DFT results

r2SCAN+rVV10 run on TlAsO2 (Cc) finished: electron effective mass = 0.52 mₑ
r2SCAN+U run on ZnFeGeO4 (P4122) finished: ⟨q_Bader⟩(Zn) = 1.36 e, ⟨q_Bader⟩(Fe) = 1.44 e, ⟨q_Bader⟩(Ge) = 2.51 e, ⟨q_Bader⟩(O) = -1.33 e
r2SCAN+rVV10 shifted to the HSE06 gap run on K2DySbTe4 (P2/m) finished: refractive index at 589 nm nearly normal to the ab plane = 3.17, real part of the refractive index at 589 nm with the electric field 3° off the a axis = 4.29, n (E ∥ b, λ = 589 nm) = 4.38
r2SCAN run on YSc3S4 (Cmmm) finished: elastic constant C11 = 176 GPa, elastic constant C12 = 31.9 GPa, elastic constant C13 = 104 GPa, elastic constant C22 = 250 GPa, elastic constant C23 = 32.0 GPa, elastic constant C33 = 175 GPa